Calculated properties

Q: What does r²SCAN0 give for cesium aluminate (CsAlO2) in P2/m?
A: The magnetic moment per atom is 0.00 μB/atom.

Q: What does LDA give for LaRh2RuSi2 in Imma?
A: The magnetic moment per atom is 0.00 μB/atom.

Task: estimate the r²SCAN+rVV10 result for Mo2SiTeSe5 in P2.
Answer: magnetic moment per atom 0.00 μB/atom

Task: estimate the HSE result for barium tetragermanate (BaGe4O9) in P321.
Answer: magnetic moment per atom 0.00 μB/atom